DFT results

According to rev-vdW-DF2, the elementary step CH$_3$CH$_2$CH$_2$CH* + * → CH$_3$CH$_2$CH$_2$C* + H* on θ-CuAl$_2$(001) with Al termination (remark: this method missed its lab check; the surface itself rearranges) has an E$_a$ from the adsorbed reactant of 1.36 eV.
At the r2SCAN+rVV10//rev-vdW-DF2 level, the surface reaction cyclo[CH$_2$CH$_2$CH$_2$CHCH$_2$CH$_2$CHCH](ads) → cod(ads) + H(ads) on Ir(111) (cod: 1,5-cyclooctadiene) (remark: the same calculation in rev-vdW-DF2 missed its lab check) shows an E$_a$ from the adsorbed reactant of 0.77 eV.
At the optB88-vdW//rev-vdW-DF2 level, the decomposition of adsorbed SiIOC(CH$_3$)(CHC(CH$_3$)(O)) to adsorbed acetylacetonate and adsorbed SiI on the ruthenium/silicon-terminated (110) face of RuSi in the CsCl structure (acac: acetylacetonate) (remark: the same calculation in rev-vdW-DF2 missed its lab check) shows an E$_a$ from the adsorbed reactant of 0.55 eV.
According to rev-vdW-DF2, the reaction cyclo[CCHCHCHCHCH]* → cyclo[CCCHCHCHCH]* + H* on Si-terminated tetragonal WSi2(112) (remark: this method missed its lab check) has an E$_a$ from the adsorbed reactant of 1.61 eV.
According to RPBE//rev-vdW-DF2, the reaction Ru(cymene)(tmm)* → Ru(cyclo[C(C(CH3)2)CHCHC(CH3)CHCH])(tmm)* + H* on Ru(0001) precovered with 5.0 H per nm² (1.59 nm² cell, cymene: p-cymene, tmm: trimethylenemethane) (remark: the search may have missed a lower arrangement of the layer; the reactant is unbound in this method, so this means little) has an E$_a$ from the adsorbed reactant of 0.35 eV.
According to r2SCAN+rVV10//rev-vdW-DF2, the decomposition of chemisorbed or physisorbed SiH$_2$F to surface-bound SiHF and H on Ni/Si-terminated NiSi(111) (remark: the same calculation in rev-vdW-DF2 missed its lab check) has an E$_a$ from the adsorbed reactant of 0.30 eV.
At the r2SCAN+rVV10//rev-vdW-DF2 level, the reaction Ti(CH3CH(CH3)O)2* → Ti(CH3CH(CH3)O)* + CH3CH(CH3)O* on Si-terminated C54-TiSi2(111) (remark: the same calculation in rev-vdW-DF2 missed its lab check) shows an E$_a$ from the adsorbed reactant of 0.36 eV.
According to RPBE//rev-vdW-DF2, the formation of 2 CH$_2$* from adsorbed C$_2$H$_4$ on the Si-terminated (011) facet of PtSi (axis lengths c > a > b) has an E$_a$ from the adsorbed reactant of 2.34 eV and an E$_{TS}$ − E(gas-phase reactant) of 1.02 eV.